With PBEsol ΔSCF on r²SCAN+rVV10 geometries, we obtain for a surface O atom (bonded to H and Si, and to In of the adsorbate; 0.1 Å above the adsorbate-free surface's top heavy atom) beside the adsorbed product of the step In-O-H* + Hf(NMe2)4 → In-O-Hf(NMe2)3* + HNMe2 (earlier: InMe3 binds at O-H and loses Me as CH4, then H2O replaces the grafted group's Me with OH, releasing CH4 (twice)) on low-cristobalite SiO2 (101) facet terminated by single silanols at 4.9/nm² (surface coverage 0.61 nm⁻²) (remark: its lab check passed, but had no case like this; the product may have lower forms) a core-level O 1s binding energy (from the vacuum level of the adsorbate-free surface, calibrated to one measured line) of 539.03 eV and a core-level O 1s binding-energy shift (relative to the substrate's own line) of 1.09 eV.